DFT results

Si0.5Ge0.5(100), with OH on each dimer's Si and H on its Ge, on alternate sides of the row, Ti atom (in C6H18N3Ti; bonded to 3 N, and to O of the surface) of the adsorbed product of the step O-H* + Ti(NMe2)4 → O-Ti(NMe2)3* + HNMe2, coverage 0.82 per nm² / r²SCAN ΔSCF on r²SCAN+rVV10 geometries (remark: its lab check passed, but had no case like this; one random arrangement of the alloy; its calibration, in a metal, may not carry over; the product may have lower forms; less sure, as electrons probably drifted into a level that the hole pulls down; less sure for a transition metal in a compound) / Ti 2p3/2 binding energy (referenced to the vacuum level of the adsorbate-free surface, calibrated to one measured line): 460.12 eV
bare anatase TiO2(101), surface Ti atom (bonded to 5 O, and to Cl of the adsorbate; 0.7 Å below the adsorbate-free surface's top heavy atom) beside reacted SiH2Cl2 (split into ClH2Si (on O and Ti) and Cl (on Ti)), coverage 0.86 per nm² / r²SCAN ΔSCF on r²SCAN+rVV10 geometries (remark: its lab check passed, but had no case like this; its calibration, in a metal, may not carry over; other products may be lower; less sure, as electrons probably drifted into a level that the hole pulls down; less sure for a transition metal in a compound) / Ti 2p3/2 binding energy (referenced to the vacuum level of the adsorbate-free surface, calibrated to one measured line): 463.54 eV
bare C54-TiSi2(001), surface Ti atom (bonded to 7 Si, and to S of the adsorbate; 0.1 Å below the adsorbate-free surface's top heavy atom) beside adsorbed atomic S, coverage 0.64 per nm² / PBEsol ΔSCF on r²SCAN+rVV10 geometries (remark: its lab check passed, but had no case like this; the thin slab distorts; the surface is metastable, as it has a lower form; its calibration, in a metal, may not carry over) / Ti 2p3/2 binding energy (referenced to the Fermi level, calibrated to one measured line): 453.84 eV
bare TiN(100), surface Ti atom (bonded to H and 5 N; 0.1 Å above the adsorbate-free surface's top heavy atom) beside the adsorbed product of the step MeOH → OMe* + H* (MeOH dissociates at a bond to H), coverage 0.86 per nm² / PBEsol ΔSCF on r²SCAN+rVV10 geometries (remark: its lab check passed, but had no case like this; the program warned about the relaxation's electronic state; its calibration, in a metal, may not carry over; the product may have lower forms) / Ti 2p3/2 binding energy (referenced to the Fermi level, calibrated to one measured line): 454.91 eV
Mo(110)/a-Al2O3/Mo(110) stack with 6.2 extra O atoms per nm², added Ti atom (bonded to 4 O at 1.87 to 2.00 Å and 2 Mo at 3.02 to 3.37 Å; 2.3 Å into the amorphous Al2O3 from the electrode's outer plane) at Ti on Al's site (2.3 Å into the amorphous Al2O3 from the electrode's outer plane) in a stack / r²SCAN ΔSCF (remark: atoms' shifts narrowly missed their lab check; one small model of the interface; the stack has a lower, rebuilt form; includes a wider rearrangement of the stack; atoms move off their sites; a final state screened by an electron from the metal, up to 1 eV under the poorly screened one; the oxide's binding energies are probably too high) / Ti 2p3/2 BE (vs. EF, calibrated to one measured line): 455.79 eV